According to ωB97M-V/SMD//B3LYP-D4 with no outer waters, [CeF₅]2- in aqueous media (trigonal bipyramidal, doublet) has a highest occupied molecular orbital (HOMO) energy of -7.205 eV, an orbital energy of the possibly diffuse LUMO of 0.617 eV, a Gibbs energy of solvation in a continuum solvent of -829.6 kJ mol⁻¹ and a μ about the COM of 0.48 D.